DFT results

## Be$_{3}$MgSeTe$_{3}$ (R3m), -1.6% uniaxial deformation along [0001]
r2SCAN results
minimum optical phonon frequency ω$_{min}$ at the Γ point (imaginary modes negative): 37.86 cm^-1

## WSeS (tungsten sulfoselenide) (P$\bar{6}$m2), superlattice with a 2 + 2 repeat
r²SCAN+D3(BJ) results
atomic volume: 19.2 Å^3/atom